First-principles data

F-terminated m-HfO2(-111) (18.3 F nm⁻²), top Hf atom (originally bonded to already come out onto the surface, 6.3 Å from its site, and has 6 F) carrying 1 TMEDA (TMEDA = tetramethylethylenediamine), in a rebuilt form of the surface, 1.31 nm² cell | r2SCAN+rVV10 (remark: the surface has many rebuilt forms, and lower ones may exist; the surface is metastable, as it has a lower form) | Bader charge q of the hafnium atom: 2.79 e | sum of the Bader charges of the ligands: 0.29 e | outward displacement of the Hf atom: -0.27 angstrom | shortest hafnium–surface bond length: 2.13 angstrom | number of remaining Hf–surface bonds: 3